When MoCl5 adsorbed on a full inhibitor layer of butylsilane (bound by SiH3(nBu) → SiC4H11* + ½ H2; 5.6 per nm²), less one molecule per cell, on bare TiN(100) (1.78 nm² cell) is calculated with r²SCAN+rVV10 (remark: not checked against measurements; the adsorbed precursor is ionized, so this holds only at about one per cell), the adsorption energy of the intact molecule, negative when bound is -1.14 eV.

We ran transition-state theory on r²SCAN+rVV10 on tetrakis(dimethylamido)hafnium adsorbed on a full inhibitor layer of aniline (bound by aniline → C6H6N* + ½ H2; 2.7 per nm²) on bare W(110) (1.48 nm² cell, gas at 10 Pa) (remark: not checked against measurements; with estimated vibrations) and found that its log10 of the equilibrium fractional coverage of the molecular (non-dissociated) precursor state at 250 °C, ignoring its reactions is -6.7.

We ran r²SCAN+rVV10 on the reaction Mo(CO)2(NO)* + H2 → Mo(CO)(NO)(H2)* + CO on Cu2O(100) with 5.6 bridging OH per nm² (a model of copper's native oxide), carrying the product of O-H* + Mo(MeCp)(CO)2(NO) → O-Mo(CO)2(NO)* + MeCpH (1.43 nm² supercell) (remark: the reference surface relaxed to a lower form; the surface rearranged as it relaxed) and found that its d$_{TS}$(Mo–H) of the bond formed in the reaction is 1.77 Å, its Mo–C separation at the saddle point for the bond that breaks is 3.15 Å and its minimum possible magnitude of the transition state's imaginary frequency is 69 cm^-1.

When HfCl4 adsorbed on a full inhibitor layer of 1,2,4-triazole (bound by triazole + OH* → C2H2N3* + H2O; 4.2 per nm²) on amorphous HfO$_2$ surface bearing 6.7 OH groups per nm² (1.19 nm² supercell) is calculated with r²SCAN+rVV10 (remark: not checked against measurements; one patch of a glass that a learned potential made), the adsorption energy of the intact molecule, negative when bound is -1.40 eV.

When the reaction [C4H9O3P]* + MoCl5 → Cl* + [C4H9O3P]MoCl4* at a full inhibitor layer of butylphosphonic acid (bound by BuPO3H2 → PC4H10O3* + H*; 2.8 per nm²), less one molecule per cell, on wurtzite CoO(0001) with 5.7 bridging OH per nm² (a model of cobalt's native oxide) (1.40 nm² cell) is calculated with rev-vdW-DF2//r²SCAN+rVV10 (remark: not checked against measurements; an electron may have moved between the precursor and the surface; in the adsorbed product the ligand only bridges to the surface; the reference layer relaxed to a lower form; this method nearly closes the oxide's gap), the reaction energy from the separated reactants to the adsorbed products is -1.75 eV.

When the reaction O-H* + AlHMe2 → O-AlHMe* + CH4 (AlHMe2 = hydridodimethylaluminium) on amorphous SiO2 with 4.1 OH per nm² (1.45 nm² cell, gas at 10 Pa) is calculated with transition-state theory on HSE06-D3(BJ)//r²SCAN+rVV10 (remark: r2SCAN+rVV10 missed its lab check on sticking probabilities; one patch of a glass that a learned potential made; the slab has a lower form), the log10 of the net rate per site in s⁻¹ at 150 °C, ignoring competing reactions is 4.5, the log10 of the net rate per site in s⁻¹ at 250 °C, ignoring competing reactions is 4.5, the log10 of the net rate per site in s⁻¹ at 350 °C, ignoring competing reactions is 4.4 and the log10 of the net rate per site in s⁻¹ at 450 °C, ignoring competing reactions is 4.4.

We ran r²SCAN+rVV10 on the reaction C4H10N* → C4H9N + H* at a full inhibitor layer of butylamine (bound by BuNH2 → C4H10N* + ½ H2; 2.5 per nm²) on bare Ru(0001) (1.57 nm² cell) and found that its transition-state Bader charge of the reacting N atom is -1.06 e and its transition-state Bader charge of the reacting H atom is -0.03 e.

When tetrakis(dimethylamido)zirconium adsorbed on a full inhibitor layer of butanethiol (bound by BuSH + OH* → C4H9S* + H2O; 3.0 per nm²), less one molecule per cell, on hydroxylated m-ZrO$_2$($\bar{1}$11), bridging OH coverage 4.5 nm⁻² (in-plane cell area 1.33 nm², pressure of the gas 10 Pa) is calculated with transition-state theory on r²SCAN+rVV10 (remark: not checked against measurements; it binds more strongly between the inhibitors; with estimated vibrations), the log10 of the equilibrium fractional coverage of the molecular (non-dissociated) precursor state at 250 °C, ignoring its reactions is -7.0.

We ran r²SCAN+rVV10 on the reaction Ru(tmm)(CO)3 → Ru(tmm)(CO)2* + CO* (Ru(tmm)(CO)3 = tricarbonyl(trimethylenemethane)ruthenium) on bare (111) face of copper (0.88 nm² supercell) (remark: this method missed its lab check on barriers; a lower, reacted state exists; an approximate top, which may be no true saddle) and found that its activation barrier from the adsorbed state is 0.12 eV.

We ran r²SCAN+rVV10 on MoO2Cl2 adsorbed on a full inhibitor layer of CF3C2H4SH (bound by CF3C2H4SH → C3H4SF3* + ½ H2; 5.9 per nm²), less one molecule per cell, on bare (110) face of molybdenum (1.54 nm² supercell) (remark: not checked against measurements; it binds more strongly between the inhibitors; the reference layer relaxed to a lower form) and found that its adsorption energy of the intact molecule, negative when bound is -0.46 eV.

We ran r²SCAN+rVV10 on tricarbonyl(trimethylenemethane)ruthenium adsorbed on a full inhibitor layer of 1,2-ethanedithiol (bound by ethanedithiol + NH2* → C2H5S2* + NH3; 3.4 per nm²) on amorphous Si3N4 with 4.3 NH2 and 4.3 NH per nm² (1.16 nm² cell) (remark: not checked against measurements; one patch of a glass that a learned potential made; the reference layer relaxed to a lower form; the slab has a lower form) and found that its adsorption energy of the intact molecule, negative when bound is -0.53 eV.

When bis(ethylcyclopentadienyl)ruthenium adsorbed on bare (111) face of iridium (1.02 nm² supercell) is calculated with r²SCAN+rVV10 (remark: crowded by its periodic images; the adsorbed molecule has a nearly broken bond), the difference in cell dipole moment, after minus before adsorption (positive if its positive end points outward) is 1.05 e Å, the work function change upon adsorption is -1.88 eV, the zero-point correction to the adsorption energy, ΔE$_{ZPE}$ is -0.09 eV and the ΔS$_{ads}$ (harmonic, 250 °C, 1 bar) is -220 J/(mol K).